DFT results

| Crystal | Symmetry | System | Theory | Computed bandgap [eV] |
|---|---|---|---|---|
| W₂Mo₃S₉Se | Cm | - | DFT-LDA | 0.9 |
| platinum tin selenide (PtSnSe) | Pca2₁ | (100) surface plane, 12.5 Å thick film | GGA-PBEsol | 0.0 |
| cesium rubidium gallium fluoride (Cs₂RbGaF₆) | Fm3̄m | - | MS-B86bl | 6.9 |
| lithium calcium arsenide (LiCaAs) | Pnma | (001) surface plane, 15.7 Å thick film | HISS | 1.4 |
| CaMgAuAl | C2/m | (100) surface, 10.3 Å film | HSE12s | 0.0 |
| GeSiC | Cm | (010) surface plane, 6.6 Å thick film | HSE | 0.0 |
| LaTi₂Ga₄ intermetallic | I4/mmm | (100) surface plane, 10.3 Å thick film | r2SCAN+SOC | 0.0 |
| Zr2Pd3NiAl2 | P3m1 | (11-20) surface, 6.3 Å film | HISS | 0.0 |
| palladium tin selenide (PdSnSe₂) | - | (112̄0)-oriented film, ~8 Å thick, indexed on the ordered crystal's axes, outermost Sn replaced by Pb | HSE | 0.0 |
| Cd₂Hg₄Zn₆Te₅Se₇ | C2 | - | GGA-PBEsol | 0.2 |
| lithium azide (LiN₃) | - | (010) surface plane, 6.6 Å thick film | HISS | 6.1 |
| tin germanide (SnGe₂) | I4̄m2 | (100) surface plane, 4.2 Å film with H-terminated surfaces | r²SCAN | 1.3 |